First-principles data

Calculations on O4 V2 Zn1 in R3m, No. 160 (ferromagnetic configuration) with MS1 (remark: doubtful: it includes the strain energy of another functional's geometry) yield a ΔH_f of -2.12 eV atom⁻¹.
With r2SCAN+rVV10, we obtain for Bi3 Ga1 S3 Te3 in Pm, No. 6 a median of the energy distribution of optical transitions of 3.095 eV.
With SevenNet-0 (machine-learned potential), we obtain for C1 In1 O1 Y1 in R-3m, No. 166 (remark: without LO-TO splitting) a top zone-centre optical mode of 522 cm^-1.
Calculations on Hg1 Li2 S2 Se2 Si1 in Fmm2, No. 42 with DFT (LDA) yield a V/N of 21.2 Å³/atom.
With r2SCAN+D3(BJ), we obtain for Mo1 Se6 W2 in P-6m2, No. 187 (0.5 GPa) a directional harmonic mean hole mass ⟨1/m_h*⟩⁻¹ of 0.888 m0.
With DFT-PBEsol, we obtain for Al3 As4 B2 Sb1 in Imm2, No. 44 a bulk modulus K of 83 GPa.
With PET-MAD-S 1.6 (machine-learned potential), we obtain for Ag2CuAsSe4 in Fmm2 a configurational energy (I-4 ordering taken as zero) of 34.62 meV atom⁻¹.
Calculations on Hf3 O8 Ti1 in R-3m, No. 166 (4 GPa) with hybrid DFT (HSE06) yield a V/N of 10.1 Å³/atom.
Calculations on C1 Cu1 N1 O1 in P2_1/m, No. 11 ((001) plane strained biaxially by +1.5%) with HSE06+D3 yield a theoretical direct band gap of 4.654 eV, a strain energy per atom of 0.247 meV atom⁻¹ and a ⟨σ_∥⟩ (tension positive) of 0.276 GPa.
With SG4, we obtain for C4 N1 Nb5 in R-3m, No. 166 a ΔH_f of -0.76 eV atom⁻¹.
Calculations on Cd1 S2 Se3 Zn4 in I-4m2, No. 119 with hybrid DFT (HSE06) yield a theoretical direct band gap of 2.294 eV.
Calculations on Cd3Zn3TeS3Se2 in Cm with SevenNet-l3i5 (machine-learned potential) yield a V/N of 25.8 Å³/atom.
With rVV10, we obtain for MnIrCoAl in P4/nmm (+2.4% uniaxial strain along [001]) a V/N of 13.2 Å³/atom.
With DFT (r2SCAN), we obtain for Al2 Co7 Ru3 in P3m1, No. 156 a magnetization M of 0.92 μB/atom.
Calculations on Ag1 Cu1 Sc2 Te4 in Ima2, No. 46 with r2SCAN-L (remark: doubtful: it includes the strain energy of another functional's geometry) yield a ΔH_f of -0.85 eV atom⁻¹.
Experimentally, Mn3Si (Fm-3m) has an ordered moment of 1.72 μB (D0_3, for Mn, 4.2 K, C site). Calculations on Mn3Si in Fm-3m with DFT-PBEsol (remark: doubtful) yield a N(E) within ~0.2 eV of E_F of 0.986 states/eV per atom, an average electron speed at the Fermi level of 1.806 10⁵ m/s, a spin polarization around the Fermi energy of 73.30 % and a maximum atom-resolved spin moment of 2.238 μ_B.
With DFT-PBEsol, we obtain for Al1 Ga2 P1 Se3 in Cm, No. 8 an electron band mass of 0.13 m0.
With DFT-PBEsol, we obtain for Sb2SO6 in Ccce (on the lattice of Sb2SeO6) (remark: doubtful) an electron band mass of 0.72 m0.
With DFT (LDA), we obtain for TaNb6WC4 in P3m1 a theoretical bandgap energy of 0.00 eV.
With MACE-MPA-0 (machine-learned potential), we obtain for BaNb2O6 in Pmma a ΔH_f of -2.90 eV atom⁻¹.
Calculations on Cu2 Hg1 Sn1 Te4 in Fmm2, No. 42 with DFT-PBEsol yield a theoretical bandgap energy of 0.00 eV.
Calculations on F6 Tl1 U1 in R-3, No. 148 with DFT-PBEsol yield a V/N of 17.3 Å³/atom.
Calculations on ilmenite-type ZnSiO3 in R-3, No. 148 (+3.6% [0001] uniaxial strain) with DFT-PBEsol yield a strain energy per atom of 9.261 meV atom⁻¹ and a stress along the uniaxial loading direction (positive for tension) of 9.165 GPa.
With DFT-PBEsol, we obtain for Bi1 Cu2 La1 S4 in P2/m, No. 10 a V/N of 19.9 Å³/atom.
With r2SCAN+D3(BJ), we obtain for C10H4Bi2S2 in P21/c (+1% biaxial strain in the (001) plane) a N(E) within ~0.4 eV of E_F of 0.091 states/eV per atom, a strain energy per atom of 0.525 meV atom⁻¹ and a ⟨σ_∥⟩ (tension positive) of 0.644 GPa.
With mBEEF, we obtain for CeZnPO in R-3m (-0.75% biaxial strain in the (10-10) plane) a N(E) within ~0.2 eV of E_F of 0.323 states/eV per atom, a spin polarization around the Fermi energy of 100 % and a maximum atom-resolved spin moment of 0.901 μ_B.
With PBEsol+DMFT, we obtain for Mo1 S4 Se2 Sn2 in C2/m, No. 12 (+2% biaxial strain in (001), no Poisson relaxation) a maximum dynamically screened moment of a d shell in the paramagnetic state of 1.524 μ_B and an instantaneous d-shell moment (maximum over sites) of 2.241 μ_B.
Calculations on C17H10FN3O2 in P-1, No. 2 (4.5 GPa) with HSE06+D3(BJ) (remark: doubtful: the cell isn't fully relaxed) yield a theoretical direct band gap of 3.037 eV.
With OFR2, we obtain for Ni1 Pt2 Rh3 in C2/m, No. 12 a N(E) within ~0.2 eV of E_F of 1.584 states/eV per atom, a spin polarization around the Fermi energy of -3.61 % and a maximum atom-resolved spin moment of 0.782 μ_B.
Calculations on Ag2 Sn2 Sr1 in Pmmn, No. 59 with DFT (LDA) yield a ΔH_f of -0.39 eV atom⁻¹.
With DFT (r2SCAN), we obtain for Ca3 Ge2 O14 Sc3 Ta1 in P321, No. 150 a directional harmonic mean hole mass ⟨1/m_h*⟩⁻¹ of 2.010 m0.
Calculations on Ag1 Cu2 In1 Pd2 in P-6m2, No. 187 (in the Ni2AgCu2In lattice) with DFT (r2SCAN) yield a mean NN distance of 2.512 angstrom and an average Pd-site bond length (14 nearest neighbors) of 2.765 angstrom.